Task: estimate the r2SCAN+rVV10 result for Te substituting for Ge in rutile GeO2 (space group P42/mnm) (1 in 8).
Answer: ΔE_sub 5.00 eV

Q: What does r2SCAN+D3(BJ) give for As substituting for O (site 1 of 4) in monoclinic SrAl4O7 (strontium dialuminate) (space group C2/c) (1 in 28)?
A: The ΔE_sub is 7.96 eV.

Q: What does HSE06 give for Te substituting for S (site 1 of 2) in rhombohedral Sc8P3S4O (space group R-3m) (1 in 8) (remark: doubtful: this method may have relaxed the cell to another structure than the given one)?
A: The ΔE_sub is 1.39 eV.

Task: estimate the r²SCAN result for Mo substituting for Cd in tetragonal CdAs2 (cadmium diarsenide) (space group I4122) (1 in 16).
Answer: ΔE_sub 2.59 eV

Q: What does SevenNet-l3i5 (machine-learned potential) give for Ni substituting for Ru in B2 RuTi (1 in 16)?
A: The ΔE_sub is 0.61 eV.

Task: estimate the optPBE-vdW result for Ta substituting for Ti in L21 AlCu2Ti (1 in 8) (remark: doubtful: it includes the strain energy of another functional's geometry).
Answer: ΔE_sub 1.12 eV

Task: estimate the PBEsol result for Zr substituting for W (site 2 of 2) in monoclinic tungsten trioxide (space group P21/c) (1 in 8) (remark: doubtful).
Answer: ΔE_sub 0.91 eV

Q: What does BEEF-vdW give for Cd substituting for Al (site 2 of 2) in Ga2Al3N5 (space group Imm2) (1 in 15) (remark: doubtful: it includes the strain energy of another functional's geometry)?
A: The ΔE_sub is 5.97 eV.

Task: estimate the HSE06 result for Ta substituting for Nb (site 2 of 4) in trigonal MoNb4CN4 (space group P3m1) (1 in 16).
Answer: ΔE_sub -0.03 eV

Task: estimate the r²SCAN result for Bi substituting for Cd in stannite Cu2CdSnS4 (space group I-42m) (1 in 4).
Answer: ΔE_sub 2.51 eV

Task: estimate the HSE06 result for Pd substituting for Co (site 2 of 2) in RhCo2Ni3Al6 (space group Amm2) (1 in 4) (remark: doubtful).
Answer: ΔE_sub -2.40 eV

Task: estimate the HSE06 result for Sb substituting for Te (site 2 of 8) in rhombohedral ordered Mg0.125Cd0.875Te (space group R3m) (1 in 24).
Answer: ΔE_sub 2.02 eV

Q: What does r2SCAN+rVV10 give for Bi substituting for Hg in hexagonal mercuric oxide (1 in 12) (remark: doubtful)?
A: The ΔE_sub is -0.76 eV.

Task: estimate the rMS-RPBEl result for Mn substituting for Cr in cubic CrFrN2 (space group Fd-3m) (1 in 8) (remark: doubtful: it includes the strain energy of another functional's geometry).
Answer: ΔE_sub 0.59 eV

Q: What does SevenNet-l3i5 (machine-learned potential) give for K substituting for Ba (site 2 of 4) in trigonal Al13Ba7 (space group P-3m1) (1 in 14)?
A: The ΔE_sub is 1.02 eV.

Task: estimate the r²SCAN result for Sn substituting for Zn in Sc2ZnAl3 (space group P63/mmc) (1 in 6).
Answer: ΔE_sub 0.40 eV

Q: What does PBEsol give for Ga substituting for Si (site 4 of 5) in MoSi5C6 (space group P3m1) (1 in 20)?
A: The ΔE_sub is 2.01 eV.

Q: What does PBEsol give for Br substituting for S (site 3 of 5) in monoclinic Zn7MgS5Se3 (space group Cm) (1 in 10)?
A: The ΔE_sub is 1.78 eV.

Q: What does SevenNet-l3i5 (machine-learned potential) give for Bi substituting for Cd (site 2 of 2) in orthorhombic Cd3BeO4 (space group Pmn21) (1 in 12)?
A: The ΔE_sub is 0.30 eV.

Task: estimate the HSE06 result for Ni substituting for Al in tetragonal AlZn2AgSe4 (space group I-42m) (1 in 5).
Answer: ΔE_sub 2.53 eV

Task: estimate the r2SCAN+SOC result for Se substituting for As in monoclinic In2Cs2As2O (space group C2/m) (1 in 8) (remark: doubtful: it includes the strain energy of another functional's geometry).
Answer: ΔE_sub -0.36 eV

Q: What does PBEsol give for Zr substituting for Sc in orthorhombic GaPtSc (space group Pnma) (1 in 8)?
A: The ΔE_sub is 0.38 eV.

Task: estimate the vdW-DF2 result for O substituting for N (next to 2 Nb and 4 Ti) in tetragonal Nb2Ti3C2N3 (space group I4/mmm) (1 in 15) (remark: doubtful: it includes the strain energy of another functional's geometry).
Answer: ΔE_sub -2.44 eV

Q: What does PBEsol give for Sn substituting for Ga in a sheet of GaSF (1 in 12)?
A: The ΔE_sub is 1.79 eV.

Task: estimate the PBEsol result for O substituting for N in rhombohedral WTi4C4N (space group R-3m) (1 in 4).
Answer: ΔE_sub -1.73 eV

Task: estimate the WC result for Pb substituting for Pt in tetragonal PtBaN (space group P42/mmc) (1 in 8).
Answer: ΔE_sub 3.05 eV

Q: What does PET-OMat-S (machine-learned potential) give for Se substituting for S (site 3 of 4) in trigonal Sn3TiS8 (space group P-3m1) (1 in 24) (remark: doubtful: it includes the strain energy of another functional's geometry)?
A: The ΔE_sub is 0.14 eV.

Q: What does PBEsol give for Pd substituting for Cu in cubic InCuPtMg (space group F-43m) (1 in 8)?
A: The ΔE_sub is -1.09 eV.

Task: estimate the r2SCAN+SOC result for Al substituting for Ti in Cr3Si-type PtTi3 (1 in 24).
Answer: ΔE_sub -0.19 eV

Task: estimate the r²SCAN result for S substituting for O (next to 1 Cd and 5 Mg) in Mg3CdO4 (space group Cmmm) (1 in 16).
Answer: ΔE_sub 3.80 eV

Task: estimate the r2SCAN+rVV10 result for Li substituting for Zn in tetragonal GaZnCo2Ir2Ti2 (space group P-4m2) (1 in 4) (remark: doubtful: it includes the strain energy of another functional's geometry).
Answer: ΔE_sub 0.70 eV

Q: What does SOGGA11 give for As substituting for Si (next to 5 Ni, 2 Pd and 2 Pt) in monoclinic Ni5Pd2PtSi4 (space group Pm) (1 in 8)?
A: The ΔE_sub is 0.55 eV.